Calculated properties

r2SCAN+rVV10 predicts that monoclinic (P21/c) HfO2 with La on 6.25% of the cation sites and compensating vacancies on 1.56% of the O sites (clamped to the polar phase's (001) plane at +3% biaxial strain, in its own lowest orientation, one quasi-random Hf30La2O63 cell) has a Born effective charge Z* of La (average) of 4.29 e, a Born effective charge Z* of Hf (average) of 5.11 e and a Born effective charge Z* of O (average) of -2.57 e.